Computed values

Co$_{4}$Al$_{3}$Ge [P4/mmm, tetragonal] was studied in DFT (PBEsol), where its lattice constant a equals 2.836 Å, its lattice constant c equals 11.32 Å, its density equals 7.097 g/cm³ and its mean distance to the nearest neighbour equals 2.437 Å. Within hybrid DFT (HSE06), AgHg$_{2}$BSe$_{4}$ [Pmn2$_{1}$, orthorhombic] is found to have a volume of 24.1 Å³ per atom.